Simulation summary

vdW-DF-cx predicts that Mg7 Sn1 (space group P-6m2, #187) has a mean atomic volume of 23 Å³ per atom.
GGA-PBEsol predicts that Ba1 O3 Pd1 Sr1 (space group Imm2, #44) (under 3 GPa pressure) has a unit-cell edge length a of 3.648 Å, a b-axis length of 3.990 Å, a lattice constant c of 12.89 Å, a crystal density of 6.712 g/cm3 and an average nearest-neighbor distance ⟨dNN⟩ of 2.188 Å.
rev-vdW-DF2 gives C3 Si3 Sn2 Ti2 (space group R3m, #160) a mean atomic volume of 16 Å³ per atom.
PET-OMat-S (machine-learned potential) predicts that GaTaO4 (space group Cmc21) (-1% biaxial strain in the (010) plane) has a strain energy Es of 1.412 meV/atom and an average of the two in-plane principal stresses (tension taken as positive) of -1.840 GPa.
HSE06@PBE gives In2AlN3 (space group P3m1) a calculated Eg of 1.1 eV.
GGA-PBEsol gives Mn1 O3 Zr1 (space group R-3, #148) (cell parameters taken from MnTiO3) a magnetic moment per atom of 0.0 μ_B/atom.
optB88-vdW predicts that NiCu2Zn (space group P4/mmm) (-0.8% uniaxial strain along [110]) has an average DOS within approximately ±0.2 eV of the Fermi level of 0.283 states/eV per atom and a ⟨vF⟩ of 6.291 10⁵ m/s.
PET-OMat-S (machine-learned potential) gives Cd1 Co3 O4 (space group P3m1, #156) (remark: not the ground state) a C44 of 20.51 GPa, a Voigt-Reuss-Hill Poisson ratio ν_VRH of 0.403, a polycrystalline longitudinal sound velocity of 5.140 km/s, a polycrystalline transverse sound velocity of 2.071 km/s and a Debye temperature from elastic constants of 293.9 K.